Computed values

r2SCAN+rVV10 predicts that the (1 0 0) monoclinic IrNi3B2 surface [C2/m] (11.3 Å film) has a computed electronic band gap of 0.00 eV.

HISS+SOC predicts that the (1 0 0) tetragonal SrMg2Sn2 surface [P4/nmm] (7.1 Å film) (remark: doubtful: it includes the strain energy of another functional's geometry) has a specific surface energy of 0.60 J/m².

MACE-MPA-0 (machine-learned potential) gives Mg2La3In [P4/mmm] a G_Hill of 19.85 GPa, a modulus of elasticity (Hill average) of 51.24 GPa, a C11 of 53.28 GPa, a C12 of 35.22 GPa, a C13 of 34.40 GPa and a C33 of 53.17 GPa.

hybrid DFT (HSE06) gives tetragonal Yb5Au3 [I4/mcm] a N(E) within ~0.4 eV of E_F of 0.460 states/eV per atom.

BEEF-vdW gives rhombohedral CaAl2B2O7 [R-3c] (remark: doubtful: it includes the strain energy of another functional's geometry) a heat of formation of -2.93 eV atom⁻¹.

hybrid DFT (HSE06) gives the V_Si⁰ defect in hexagonal Ni5Si3 [P6_3/mcm] (32-atom cell, Ni-rich) (remark: doubtful: it includes the strain energy of another functional's geometry) a defect formation energy of 0.79 eV.

HSE12s gives the C_i⁰ defect in cubic PtZn7 [Fm-3m] (32-atom cell) a N(E) within ~0.4 eV of E_F of 0.234 states/eV per atom.

hybrid DFT (HSE06) gives the P_S defect in tetragonal K2Li2SSe [P4mm] (1 in 4) a computed width of the largest electronic gap close to E_F of 1.797 eV, a computed highest occupied to lowest unoccupied eigenvalue gap of 1.024 eV, a net magnetic moment of the simulation cell (spin only) of 1 μ_B and a largest local magnetic moment (spin contribution) of 0.510 μ_B.

OFR2 predicts that the Ge_In⁰ defect (site 2 of 2) in monoclinic In2SnGeTe4 [P2/m] (32-atom cell, from the pure elements) (remark: doubtful: it includes the strain energy of another functional's geometry) has a defect formation energy of 0.69 eV.

DFT (r2SCAN) gives a neutral Sc-on-Ir antisite (site 1 of 3) in Sr2ScIr4Ge3 [P-4m2] (30-atom cell) a N(E) within ~0.4 eV of E_F of 0.468 states/eV per atom.

DFT (PBEsol) predicts that TiW6 [R-3] has a heat of formation of -0.07 eV atom⁻¹.

hybrid DFT (HSE06) predicts that a neutral La interstitial in La4Pt [I4/m] (25-atom cell) has a N(E) within ~0.4 eV of E_F of 0.921 states/eV per atom.

DFT (r2SCAN) predicts that the (110) surface of RuPtP [F-43m] (11.8 Å film) (remark: doubtful) has a N(E) within ~0.2 eV of E_F of 0.488 states/eV per atom.

DFT (r2SCAN) predicts that the Se_S defect (site 4 of 4) in monoclinic Sc5S7 [C2/m] (1 in 21) has a unit cell dimension a of 12.09 angstrom, a cell parameter along the b axis of 3.589 angstrom, a unit-cell edge length c of 11.08 angstrom, a mean dopant–neighbour distance over the 5 closest atoms of 2.729 angstrom and a lattice volume change on a per-atom basis of 0.675 %.

DFT (r2SCAN) predicts that orthorhombic MgHg2S3 [Cmc2_1] has a harmonic mean of the directional hole effective masses of 0.395 m₀, a G_Hill of 16.64 GPa, a modulus of elasticity (Hill average) of 45.61 GPa, a Hill-averaged Poisson ratio of 0.371, a v_L (polycrystal) of 3.733 km s⁻¹ and a transverse elastic wave velocity in the polycrystal of 1.693 km s⁻¹.

HSEsol+SOC predicts that the (0 1 0) monoclinic VAu surface [P2_1/m] (8.2 Å film) has a computed electronic band gap of 0.00 eV.

DFT (PBEsol) predicts that rhombohedral BaNiGe2 [R-3m] has a lowest zone-centre optic mode frequency (negative when imaginary) of 96.58 cm⁻¹.

PET-MAD-S 1.6+D3(BJ) (machine-learned potential) predicts that double perovskite CaHe2ZrF6 has a bulk modulus B of 54 GPa.

MACE-MPA-0 (machine-learned potential) gives the (1 0 0) tetragonal CoPtNi2 surface [I-4m2] (5.4 Å film) a specific surface energy of 2.20 J/m².

MACE-MPA-0 (machine-learned potential) predicts that the O_i⁰ defect in beta-RhBi2 (24-atom cell, Bi-rich) has a defect formation energy of -1.05 eV.

DFT-LDA gives the (110) surface of antifluorite Rb2O [Fm-3m] (19.0 Å film) a specific surface energy of 0.45 J/m².

DFT (PBEsol) predicts that the Pt_Rh defect (next to 8 Hf and 6 Rh) in tetragonal Hf4MnRh3 [P4/mmm] (1 in 12) has a unit cell dimension a of 3.200 angstrom, a unit-cell edge length c of 12.87 angstrom, a mean dopant–neighbour distance over the 14 closest atoms of 2.987 angstrom and a lattice volume change on a per-atom basis of 0.410 %.

hybrid DFT (HSE06) predicts that monoclinic Ba2SiSe4 [P2_1/m] has a mean atomic volume of 30.9 Å3/atom.

SevenNet-l3i5 (machine-learned potential) predicts that F substituting for O (site 5 of 5) in U3H2O10 [P-1] (1 in 20) has a ΔE_sub of -0.79 eV.

DFT (r2SCAN) predicts that tetragonal WMo2Co2 [I4mm] has a mean atomic volume of 13.7 Å3/atom.

DFT-LDA gives the (110) surface of Y2CoZn [Fm-3m] (9.6 Å film) an E_vac − E_F of 3.47 eV.

DFT (PBEsol) gives Zn substituting for Pd (site 3 of 4) in Cr2MnPd9 [P4/mmm] (1 in 36) a N(E) within ~0.4 eV of E_F of 1.130 states/eV per atom, an electron spin polarization in an energy window around E_F of 47.01 % and a largest local magnetic moment (spin contribution) of 3.897 μ_B.

EAM (force field) gives monoclinic Pt2AuCu2Pd3 [C2/m] a transverse elastic wave velocity in the polycrystal of 1.921 km s⁻¹ and a Debye temperature (elastic) of 266.5 K.

optB88-vdW gives Pb substituting for Al (next to 3 N) in Ga3Al3N4As2 [P3m1] (1 in 9) a N(E) within ~0.4 eV of E_F of 0.090 states/eV per atom.

DFT (r2SCAN) gives monoclinic NbCrB2 [Pm] a unit cell dimension a of 3.126 angstrom, a cell parameter along the b axis of 3.032 angstrom, a unit-cell edge length c of 4.454 angstrom, a density of 6.994 g/cm3, an avg. NN distance r_NN of 2.039 angstrom and an average distance from Nb to its 7 nearest neighbors of 2.349 angstrom.

DFT (PBEsol) predicts that a (110)-oriented slab of Ir2CoZn (about 8 Å thick, with Fe for the outermost Co) has a net spin moment of 0.54 μB per atom.

DFT (PBEsol) gives a neutral Co-on-Ni antisite (site 1 of 2) in CoNi2CuAl4 [P4mm] (32-atom cell) a N(E) within ~0.4 eV of E_F of 0.397 states/eV per atom, an electron spin polarization in an energy window around E_F of 4.88 %, a net magnetic moment of the simulation cell (spin only) of 1.637 μ_B and a largest local magnetic moment (spin contribution) of 0.430 μ_B.